PBE gives Pb3SSeTe (P3m1) a unit cell dimension a of 4.426 Å and a unit-cell edge length c of 10.86 Å.